{"compound": "W2HI5", "space_group": "Amm2", "method": "r²SCAN+U+rVV10", "maximum on-site magnetic moment [μB]": 1.09, "spontaneous magnetization [T]": 0.00, "energetic preference for ferromagnetism over the lowest-lying alternative ordering [meV per magnetic atom]": -444}
{"compound": "NiCrO3", "space_group": "R32", "method": "r²SCAN+rVV10", "maximum on-site magnetic moment [μB]": 2.08, "spontaneous magnetization [T]": 1.00, "abs((N_↑ − N_↓)/(N_↑ + N_↓)) at EF [%]": 100, "energetic preference for ferromagnetism over the lowest-lying alternative ordering [meV per magnetic atom]": 6.3}
{"compound": "Cs₃ZrAs₂", "space_group": "Ibam, no. 72", "method": "r²SCAN+rVV10", "remark": "the magnetic order is undecided", "maximum on-site magnetic moment [μB]": 0.46, "spontaneous magnetization [T]": 0.00, "abs((N_↑ − N_↓)/(N_↑ + N_↓)) at EF [%]": 0.0, "energetic preference for ferromagnetism over the lowest-lying alternative ordering [meV per magnetic atom]": -2}
{"compound": "Gd₂Y₄O₉", "space_group": "C2/m, no. 12", "method": "DFT (PBE)", "maximum on-site magnetic moment [μB]": 6.78, "spontaneous magnetization [T]": 0.00, "energetic preference for ferromagnetism over the lowest-lying alternative ordering [meV per magnetic atom]": -4}
{"compound": "Sr₄Ni₂V₂O₁₁", "space_group": "R3̄m, no. 166", "method": "r²SCAN+U", "maximum on-site magnetic moment [μB]": 1.59, "spontaneous magnetization [T]": 0.00, "energetic preference for ferromagnetism over the lowest-lying alternative ordering [meV per magnetic atom]": -131}
{"compound": "CrH", "space_group": "P63/mmc", "method": "DFT (r2SCAN)", "maximum on-site magnetic moment [μB]": 2.34, "spontaneous magnetization [T]": 0.00, "abs((N_↑ − N_↓)/(N_↑ + N_↓)) at EF [%]": 0.0, "energetic preference for ferromagnetism over the lowest-lying alternative ordering [meV per magnetic atom]": -186}
{"compound": "Mn4NF5", "space_group": "P1", "method": "r²SCAN+U", "maximum on-site magnetic moment [μB]": 4.04, "spontaneous magnetization [T]": 0.00, "energetic preference for ferromagnetism over the lowest-lying alternative ordering [meV per magnetic atom]": -75}
{"compound": "AgMnF₃", "space_group": "Pnma, no. 62", "method": "r²SCAN+rVV10", "maximum on-site magnetic moment [μB]": 4.20, "spontaneous magnetization [T]": 0.00, "energetic preference for ferromagnetism over the lowest-lying alternative ordering [meV per magnetic atom]": -40}
{"compound": "ScCrAl", "space_group": "Imma, no. 74", "method": "DFT (PBE)", "maximum on-site magnetic moment [μB]": 2.36, "spontaneous magnetization [T]": 0.00, "abs((N_↑ − N_↓)/(N_↑ + N_↓)) at EF [%]": 0.0, "energetic preference for ferromagnetism over the lowest-lying alternative ordering [meV per magnetic atom]": -130}
{"compound": "MnFeNiAs", "space_group": "Cmcm, no. 63", "method": "DFT (r2SCAN)", "remark": "the magnetic order is undecided", "maximum on-site magnetic moment [μB]": 3.77, "spontaneous magnetization [T]": 0.00, "abs((N_↑ − N_↓)/(N_↑ + N_↓)) at EF [%]": 0.0, "energetic preference for ferromagnetism over the lowest-lying alternative ordering [meV per magnetic atom]": -36.6}
{"compound": "CmB₃C₃", "space_group": "Pm3̄n, no. 223", "method": "DFT (r2SCAN)", "maximum on-site magnetic moment [μB]": 6.54, "spontaneous magnetization [T]": 0.00, "energetic preference for ferromagnetism over the lowest-lying alternative ordering [meV per magnetic atom]": -10}
{"compound": "Tl₂MnTe₂", "space_group": "Ibam, no. 72", "method": "r²SCAN+rVV10", "maximum on-site magnetic moment [μB]": 4.24, "spontaneous magnetization [T]": 0.00, "energetic preference for ferromagnetism over the lowest-lying alternative ordering [meV per magnetic atom]": -136}
{"compound": "BaFeIO₆", "space_group": "P312, no. 149", "method": "DFT (r2SCAN)", "maximum on-site magnetic moment [μB]": 3.92, "spontaneous magnetization [T]": 0.00, "energetic preference for ferromagnetism over the lowest-lying alternative ordering [meV per magnetic atom]": -9}
{"compound": "K₅Ti₃O₈", "space_group": "P1̄, no. 2", "method": "r²SCAN+rVV10", "maximum on-site magnetic moment [μB]": 0.38, "spontaneous magnetization [T]": 0.00, "energetic preference for ferromagnetism over the lowest-lying alternative ordering [meV per magnetic atom]": -2}
{"compound": "NpPd₂", "space_group": "Fd3̄m, no. 227", "method": "DFT (PBE)", "maximum on-site magnetic moment [μB]": 3.83, "spontaneous magnetization [T]": 0.87, "abs((N_↑ − N_↓)/(N_↑ + N_↓)) at EF [%]": 87, "energetic preference for ferromagnetism over the lowest-lying alternative ordering [meV per magnetic atom]": 11.7}
{"compound": "V₂P₂O₇", "space_group": "C2/m, no. 12", "method": "r²SCAN+U", "maximum on-site magnetic moment [μB]": 2.27, "spontaneous magnetization [T]": 0.00, "energetic preference for ferromagnetism over the lowest-lying alternative ordering [meV per magnetic atom]": -25}
{"compound": "FePdPt", "space_group": "P4/mmm, no. 123", "method": "DFT (r2SCAN)", "maximum on-site magnetic moment [μB]": 3.55, "spontaneous magnetization [T]": 1.09, "abs((N_↑ − N_↓)/(N_↑ + N_↓)) at EF [%]": 34, "energetic preference for ferromagnetism over the lowest-lying alternative ordering [meV per magnetic atom]": 18}
{"compound": "Mg₃MnS₄", "space_group": "Pm3̄m, no. 221", "method": "DFT (r2SCAN)", "maximum on-site magnetic moment [μB]": 4.32, "spontaneous magnetization [T]": 0.00, "energetic preference for ferromagnetism over the lowest-lying alternative ordering [meV per magnetic atom]": -100}
{"compound": "Mn₃F₈", "space_group": "P2, no. 3", "method": "r²SCAN+U+rVV10", "maximum on-site magnetic moment [μB]": 4.15, "spontaneous magnetization [T]": 1.07, "energetic preference for ferromagnetism over the lowest-lying alternative ordering [meV per magnetic atom]": 7}
{"compound": "Tl₂CoVCl₆", "space_group": "Fm3̄m, no. 225", "method": "r²SCAN+U", "maximum on-site magnetic moment [μB]": 2.68, "spontaneous magnetization [T]": 0.29, "energetic preference for ferromagnetism over the lowest-lying alternative ordering [meV per magnetic atom]": 5}
{"compound": "V₂FeB₆", "space_group": "P6/mmm, no. 191", "method": "DFT (PBE)", "maximum on-site magnetic moment [μB]": 1.06, "spontaneous magnetization [T]": 0.00, "abs((N_↑ − N_↓)/(N_↑ + N_↓)) at EF [%]": 0.0, "energetic preference for ferromagnetism over the lowest-lying alternative ordering [meV per magnetic atom]": -3}
{"compound": "BaLaMgRuO₆", "space_group": "R3, no. 146", "method": "DFT (r2SCAN)", "maximum on-site magnetic moment [μB]": 1.53, "spontaneous magnetization [T]": 0.00, "energetic preference for ferromagnetism over the lowest-lying alternative ordering [meV per magnetic atom]": -32}
{"compound": "CaMnTc₂O₆", "space_group": "R3, no. 146", "method": "hybrid DFT (HSE06)", "maximum on-site magnetic moment [μB]": 4.09, "spontaneous magnetization [T]": 0.10, "energetic preference for ferromagnetism over the lowest-lying alternative ordering [meV per magnetic atom]": -100}
{"compound": "MnFeAlO₄", "space_group": "Imma, no. 74", "method": "r²SCAN+U", "maximum on-site magnetic moment [μB]": 4.14, "spontaneous magnetization [T]": 0.00, "energetic preference for ferromagnetism over the lowest-lying alternative ordering [meV per magnetic atom]": -50}